## AlN, C_N–C_N center, charge +3, spin 1/2, about Cs symmetry, nucleus: Al with 4 N at 1.87 to 1.91 Å, 3.8 Å from the atom with the most spin, mean of 2 alike
DD-PBE0 on HSE06 geometries results
quadrupole coupling eQVzz/h of ²⁷Al: -3.10 MHz
net spin on the atom (in its Voronoi cell): 0.002 electrons

## α-Al₂O₃, Os_Al, charge +2, spin 3/2, about C3 symmetry, nucleus: Al with 6 O at 1.80 to 2.07 Å, 2.9 Å from the atom with the most spin, mean of 3 alike
DD-PBE0 on HSE06 geometries results
quadrupole coupling eQVzz/h of ²⁷Al: -3.67 MHz
net spin on the atom (in its Voronoi cell): 0.003 electrons